At the r2SCAN level, Cs₂SbCl₆ (space group #141) shows an ε∞ (r2SCAN) of 4.35. According to r2SCAN+rVV10, CuCoIn2Se5 (space group I-42d) has a maximum on-site magnetic moment of 2.18 μ_B, a magnetisation μ0M of 0.00 T, an absolute spin polarisation at the Fermi level of 2 % and an energy by which FM order is favored over the best competing order of -118 meV per magnetic atom. At the BEEF-vdW against the same mixture relaxed again level, SnCr₆Ca (space group #63) (compare: mixture) shows a ΔE vs. competing-phase mixture (BEEF-vdW) of 156 meV atom⁻¹. At the r2SCAN level, the SnInMn₂Ti₄ (1 1 3) surface (space group #115) shows a specific surface energy of 1.52 J/m2.